Simulation summary

When a (11-20)-oriented film of TiTaZnC (~9 Å thick, indexed on the ordered crystal's axes, outermost Ti replaced by Zr) is calculated with DFT-r2SCAN, the density of states within about 0.2 eV of the Fermi level is 0.507 states/eV per atom. We ran BEEF-vdW on trigonal Ba2Rh(11-20) (P-3m1) (4.4 Å thick film) and found that its density of states within about 0.2 eV of the Fermi level is 1.087 states/eV per atom. When the (100) surface of ZrNb2N (P4/nmm) (6.6 Å film) is calculated with DFT-PBEsol, the density of states within about 0.2 eV of the Fermi level is 0.971 states/eV per atom. We ran HSEsol on cubic SmCu2In (Fm-3m) (remark: not the ground state; doubtful) and found that its density of states within about 0.2 eV of the Fermi level is 1.696 states/eV per atom and its spin polarisation near the Fermi level is -83.48 %. We ran DFT-PBEsol on the (010) surface of PtPdSi2 (P21/m) (7.1 Å film) and found that its density of states within about 0.2 eV of the Fermi level is 0.364 states/eV per atom. When tetragonal Ta2Mo(110) (I4/mmm) (6.8 Å thick film) is calculated with DFT-PBEsol, the density of states within about 0.2 eV of the Fermi level is 1.031 states/eV per atom. When monoclinic La4RuZn2 (C2/m) is calculated with DFT-HSE06, the density of states within about 0.2 eV of the Fermi level is 0.668 states/eV per atom. When the (11-20) surface of Ti4AlSiC2 (P-6m2) (7.6 Å film) is calculated with DFT-PBEsol, the density of states within about 0.2 eV of the Fermi level is 0.604 states/eV per atom. We ran DFT-HSE06 on orthorhombic Ba2CuZn (Amm2) and found that its density of states within about 0.2 eV of the Fermi level is 0.676 states/eV per atom and its mean Fermi velocity is 4.116 10⁵ m/s. We ran DFT-HSE06 on tetragonal Ba2Ag3Se2S2 (I4/mmm) and found that its density of states within about 0.2 eV of the Fermi level is 0.127 states/eV per atom. We ran DFT-PBEsol on orthorhombic YbNiGa(001) (Pnma) (11.0 Å thick film) and found that its density of states within about 0.2 eV of the Fermi level is 1.531 states/eV per atom. When rhombohedral Sc4PtCu2Al (R-3m) is calculated with DFT-PBEsol, the density of states within about 0.2 eV of the Fermi level is 0.728 states/eV per atom, the shear modulus (Hill average) is 42.21 GPa, the Young's modulus (Hill average) is 111.4 GPa, the elastic constant C11 is 167.1 GPa, the elastic constant C12 is 81.97 GPa and the elastic constant C13 is 62.76 GPa. When tetragonal HfTiCu(110) (P4/nmm) (4.3 Å thick film) is calculated with r²SCAN+rVV10, the density of states within about 0.2 eV of the Fermi level is 1.527 states/eV per atom. We ran HISS on tetragonal TaNbMoMn(110) (P4mm) (11.0 Å thick film) (remark: doubtful: the cells may be in different spin or electronic states, so their differences needn't come from the stated change) and found that its density of states within about 0.2 eV of the Fermi level is 0.589 states/eV per atom. When a nanosheet of trigonal Ge2Te3 (P-31m) (1 monolayer) is calculated with r²SCAN+rVV10, the density of states within about 0.2 eV of the Fermi level is 0.465 states/eV per atom. When orthorhombic SrMg4Ga2(100) (Cmmm) (6.8 Å thick film) is calculated with DFT-r2SCAN, the density of states within about 0.2 eV of the Fermi level is 0.741 states/eV per atom.